Computed values

r2SCAN run on reduced-density amorphous InGaZnO₄ (ρ = 5.24 g cm⁻³), O atom (bonded to 1 Ga and 2 Zn at 1.85 to 1.99 Å), pristine structure from quench run 3 (remark: such values missed their lab check; a learned potential made the glass) finished: oxygen-17 quadrupolar coupling C_Q = 5.04 MHz, EFG asymmetry parameter η = 0.69